Calculated properties

According to PBEsol, MgAl2HfO6 (space group R3, no. 146) (with the lattice vectors of MgSc2HfO6) has a calculated minimum direct band gap of 4.000 eV.